Simulation summary

According to OFR2, ZrAu3 (space group Pmmn) (-3% biaxial strain in the (010) plane) has a density of states N(E) averaged over approximately EF ± 0.2 eV of 0.488 states/eV per atom.